First-principles data

pair of neutral Ge and Ir atoms in vacuum, lowest electronic state found, head-on collision, by centre-of-mass energy by scalar-relativistic Hartree-Fock (remark: not checked against measurements) => internuclear separation at closest approach for E = 1000 eV 0.671 Å, internuclear separation at closest approach for E = 3000 eV 0.4967 Å
single Ge-for-Zr substitution 4.3 Å under the terminating Si plane of ZrSi$_2$(021), axes c < a < b by RPBE on rescaled rev-vdW-DF2 geometries (remark: the same calculation in rev-vdW-DF2 missed its lab check on pure metals) => energy to replace one zirconium atom with germanium using the elemental solids as reservoirs 4.55 eV
gas-phase dissociative ionization e⁻ + Fe(allyl)2 → Fe(allyl)⁺ + allyl + 2 e⁻ by B2GP-PLYP-D3(BJ)//ωB97X-D3(BJ) (remark: not checked against measurements; a ground state's spin is unsure) => thermodynamic threshold (T = 0 K) 9.93 eV
rutile TiO$_2$ supercell (8 formula units) with 1 Ce substituting for Ti, stress-free, space group Cm, the ideal rutile cell's axes a ≤ b by DFT (PBEsol) (remark: not checked against measurements) => unit cell parameter a 4.707 Å, b-axis length 4.707 Å, cell length c 3.025 Å, V per formula unit 33.47 Å^3, maximum lattice angle deviation from 90° 2.9 deg